DFT results

formula  space group  system  functional  result
HfRh2Cu  P4/mmm  -  mBEEF  D(E) averaged from about 0.2 eV below to about 0.2 eV above EF 0.824 states/eV per atom; avg. Fermi velocity vF 2.975 10⁵ m/s
Mn2CoPt  P4/mmm  -  OFR2  D(E) averaged from about 0.2 eV below to about 0.2 eV above EF 0.540 states/eV per atom; spin polarization near the Fermi level 71.62 %; maximum spin magnetic moment on a single atom 3.461 μB
LaFeCN  P4/nmm  at 5 GPa  BLYP  D(E) averaged from about 0.2 eV below to about 0.2 eV above EF 0.378 states/eV per atom
La2NiCu  Amm2  +2.25% shear, axes [100] and [001]  PBEsol  D(E) averaged from about 0.2 eV below to about 0.2 eV above EF 0.991 states/eV per atom; avg. Fermi velocity vF 2.913 10⁵ m/s; ΔE vs. the undeformed cell 0.458 meV/atom; tangential stress 0.311 GPa